At the ωB97M-V//r²SCAN+rVV10 level, the reaction C4H4N* + H2O → pyrrole + OH* at a full inhibitor layer of pyrrole (bound by pyrrole + OH* → C4H4N* + H2O; 3.3 per nm²) on amorphous HfO2 with 6.7 OH per nm² (1.19 nm² cell) (remark: r2SCAN+rVV10 missed its lab check on layers' densities and losses; one patch of a glass that a learned potential made) shows a ΔE, separated reactants → adsorbed products of -1.17 eV, a reaction energy between isolated reactants and isolated products of -0.19 eV and a desorption energy of the gaseous by-product of 0.98 eV.

At the ωB97M-V/SMD//B3LYP-D4 with 12 explicit outer waters level, [Ce(HO2)(H2O)7]3+ in water (capped square antiprismatic, singlet, ligand bound by 1 O and 1 OH, protonated at coordinated O; ligand, in any protonation state: peroxide) shows a total IAO charge of the explicit outer hydration shell of 0.88 e.

According to detailed balance with unit sticking on r²SCAN+rVV10//rev-vdW-DF2, Al(CH3CH(CH2)CH3)2(CH3O) adsorbed on Al-terminated Al3Ta(110) (remark: the same calculation in rev-vdW-DF2 missed its lab check on binding energies; a bond is so stretched that an adsorbate may be little more than its pieces; some starts fell apart, so it may be short-lived) has a desorption rate constant at 200 °C, log10(k/s⁻¹) of -7.4, a desorption rate constant at 300 °C, log10(k/s⁻¹) of -2.8 and a desorption rate constant at 400 °C, log10(k/s⁻¹) of 0.4.

At the LAK on r²SCAN geometries level, a Ga atom (with a share of the trapped electrons; neighbours O at 1.85, 1.88 and 1.93 Å; nearest metal In at 2.56 Å; 4.25 Å from the defect) at interstitial H (charge -1; as a hydroxyl; nearest metals In at 2.7 Å, In at 2.7 Å, In at 2.7 Å, Ga at 2.8 Å and In at 3.2 Å) in amorphous In-Ga-O with In:Ga = 3:1 (remark: such values missed their lab check; a learned potential made the glass; metals trap two of the electrons, and in HSE06 such forms are almost never as stable as charge +1; includes a lasting rearrangement of the glass) shows a ⁷¹Ga QCC (C_Q) of -14.0 MHz and a quadrupolar asymmetry of 0.45.

At the r²SCAN+rVV10 level, aniline adsorbed on Si(100)-(2×1), with one NH2 and one H on each dimer, and every NH2 on the same side of the row (molecular adsorption, coverage 0.85 nm⁻²) shows a distortion energy of the surface on adsorption of 0.09 eV, an adsorbate contribution to the deformation energy of 0.01 eV, an interaction energy between the deformed adsorbate and the deformed surface of -0.75 eV and a non-local dispersion part of the adsorption energy of -0.28 eV.

At the CCSD(T) with measured sublimation enthalpies and rev-vdW-DF2's formation energy of the solid level, the reaction Ni(CH2CHCH2)Cp(g) + Si2H6(g) → NiSi2(s) + CpH(g) + CH3CHCH2(g) + 2 H2(g) shows an enthalpy of reaction at 298 K of -2.27 eV.

According to ωB97M(2)//PBE0-D3(BJ), the gas-phase reaction Zn(OEt)2 + H2O → Zn(OH)(OEt) + EtOH (remark: not checked against measurements) has a ΔH_rxn at 298 K of -1.6 kJ mol⁻¹.

At the harmonic transition-state theory on rev-vdW-DF2 level, Al(CH3CH(CH2)CH3)2* + ScCl3* → Al(CH3CH(CH2)CH3)2Cl* + ScCl2* on the Al/Sc-terminated Al3Sc(111) surface (remark: this method missed its lab check on barriers) shows a base-10 logarithm of the per-site forward rate constant in s⁻¹ at 200 °C and unit coverages of 1.7, a base-10 logarithm of the per-site forward rate constant in s⁻¹ at 300 °C and unit coverages of 3.6, a base-10 logarithm of the per-site forward rate constant in s⁻¹ at 400 °C and unit coverages of 5.0 and a log10 of the reverse reaction rate per site in s⁻¹ at unit coverages and 300 °C of 10.3.

At the r²SCAN with semicore states level, a Ga atom (bonded to 4 O at 1.80 to 1.86 Å) in amorphous oxide with a metal composition of In:Ga:Zn = 2:1:1 (quenched sample no. 1, free of defects) (remark: such values missed their lab check; a learned potential made the glass; the sign means little, as η is near 1) shows a ⁷¹Ga QCC (C_Q) of 16.2 MHz.

According to PBEsol ΔSCF on r²SCAN+rVV10 geometries, an N atom (bonded to 2 C and Si; one of 2 alike) of intact adsorbed SiMe2(NMe2)2 on (0001) face of ruthenium with 25% of its hcp hollows filled by oxygen in a 2×2 superstructure (surface concentration Γ = 0.99 nm⁻²) (remark: not checked against measurements) has a work-function-corrected N 1s BE shift (adsorbate-free surface Φ added) relative to N bonded to 2 C and Si in gas-phase Me2Si(NMe2)2 of 0.01 eV.

At the PBEsol (partly with r²SCAN force constants) + T-matrix level, the point defect Zr(Si) in 4H-silicon carbide [P63mc, hexagonal] (4H, Si(k) site, neutral charge state) (remark: not checked against measurements; from a small supercell, whose images affect the defect strongly) shows a phonon frequency at the scattering resonance of 4.0 THz.

At the PBEsol + a Boltzmann size-effect model level, D022 NbPd3 (orientation-averaged, single crystal, diffuse surface scattering (p = 0)) (remark: not checked against measurements; its bulk resistivity comes from a calculation that missed its lab check) shows a ρ_film (5 nm, 295 K) of 27.0 μΩ cm, a ρ_film (10 nm, 295 K) of 20.3 μΩ cm, a ρ_film (20 nm, 295 K) of 16.6 μΩ cm and a ρ_film (50 nm, 295 K) of 14.4 μΩ cm.